## C₁₃H₁₀NO₂P in C2
r²SCAN+rVV10 results
hole effective mass at 6° from [101̄]: 4.2 mₑ
hole effective mass at 30° from [101]: 12 mₑ
m*h,b: 30 mₑ

## Fe₂₁O₂₃ in P1
r²SCAN+U results
modulus of rigidity: 65.3 GPa
Young's modulus: 173 GPa
lateral contraction ratio ν: 0.32
crystallographic density Dx: 5.56 g cm⁻³
bulk modulus under hydrostatic loading: 161 GPa
universal elastic anisotropy (AU): 0.06

## Sr2(CN2)Cl2 in C2/m
GW (G₀W₀@r²SCAN) results
calculated smallest direct gap: 7.02 eV
QP weight at the VBM: 0.80
QP weight at the CBM: 0.86
calculated SOC-corrected band gap: 6.57 eV
calculated min. direct gap (incl. SOC): 7.01 eV

## TiRh₇ in Fm3̄m
r2SCAN results
ΔEf: -0.35 eV/atom